(001)-oriented polar orthorhombic HfO2 (space group Pca2_1) between short-circuited (110)-oriented tungsten electrodes, 4 cation planes thick, bcc W strained to fit the film, abrupt single-domain model, polarization counted from cubic fluorite, at the interface that the polarization points away from; r2SCAN+rVV10 (remark: not checked against measurements); interfacial O–W contact density (O in the film, W in the electrode): 19.1 per nm²; minimum distance between O in the film and W in the electrode: 2.05 Å; average length of interfacial contacts between O atoms of the film and W atoms of the electrode: 2.18 Å; interfacial Hf–W contact density (Hf in the film, W in the electrode): 28.0 per nm²; minimum distance between Hf in the film and W in the electrode: 2.94 Å; average length of interfacial contacts between Hf atoms of the film and W atoms of the electrode: 3.45 Å
a shorted capacitor of polar (Pca21) ZrO2 (111) between W(111) electrodes, 6 cation planes thick, bcc W strained to fit the film, abrupt single-domain model, polarization counted from cubic fluorite, at the interface that the polarization points toward; r2SCAN+rVV10 (remark: not checked against measurements; the electrode is strained by up to 7.2%); interfacial O–W contact density (O in the film, W in the electrode): 6.6 per nm²; minimum distance between O in the film and W in the electrode: 1.98 Å; average length of interfacial contacts between O atoms of the film and W atoms of the electrode: 2.00 Å; interfacial Zr–W contact density (Zr in the film, W in the electrode): 28.4 per nm²; minimum distance between Zr in the film and W in the electrode: 3.07 Å; average length of interfacial contacts between Zr atoms of the film and W atoms of the electrode: 3.52 Å
WN/o-Hf0.5Zr0.5O2/WN stack in short circuit ((001)-oriented Pca2_1 film, W-terminated (0001) electrodes), 8 cation planes thick, ordered alloy, NiAs-type WN strained to fit the film, abrupt single-domain model, polarization counted from cubic fluorite, at the interface that the polarization points toward; r2SCAN+rVV10 (remark: not checked against measurements; the electrode is strained by up to 7.2%); interfacial O–W contact density (O in the film, W in the electrode): 7.6 per nm²; minimum distance between O in the film and W in the electrode: 2.04 Å; average length of interfacial contacts between O atoms of the film and W atoms of the electrode: 2.05 Å; interfacial Zr–W contact density (Zr in the film, W in the electrode): 18.9 per nm²; minimum distance between Zr in the film and W in the electrode: 2.88 Å; average length of interfacial contacts between Zr atoms of the film and W atoms of the electrode: 3.41 Å
(001)-oriented polar orthorhombic Hf0.5Zr0.5O2 (space group Pca2_1) between short-circuited (110)-oriented tungsten electrodes, 8 cation planes thick, ordered alloy, at -1% biaxial strain, bcc W strained to fit the film, abrupt single-domain model, polarization counted from cubic fluorite, at the interface that the polarization points toward; r2SCAN+rVV10 (remark: not checked against measurements); interfacial O–W contact density (O in the film, W in the electrode): 9.0 per nm²; minimum distance between O in the film and W in the electrode: 2.03 Å; average length of interfacial contacts between O atoms of the film and W atoms of the electrode: 2.10 Å; interfacial Zr–W contact density (Zr in the film, W in the electrode): 15.5 per nm²; minimum distance between Zr in the film and W in the electrode: 2.82 Å; average length of interfacial contacts between Zr atoms of the film and W atoms of the electrode: 3.25 Å
a shorted capacitor of polar (Pca21) Hf0.5Zr0.5O2 (001) on Ti-ended TiN(111) and under W(110), 8 cation planes thick, ordered alloy, rock-salt TiN and bcc W strained to fit the film, abrupt single-domain model, polarization counted from cubic fluorite, polarized toward the top interface, at the interface that the polarization points toward; r2SCAN+rVV10 (remark: not checked against measurements); interfacial O–W contact density (O in the film, W in the electrode): 8.8 per nm²; minimum distance between O in the film and W in the electrode: 2.03 Å; average length of interfacial contacts between O atoms of the film and W atoms of the electrode: 2.10 Å; interfacial Zr–W contact density (Zr in the film, W in the electrode): 15.1 per nm²; minimum distance between Zr in the film and W in the electrode: 2.80 Å; average length of interfacial contacts between Zr atoms of the film and W atoms of the electrode: 3.25 Å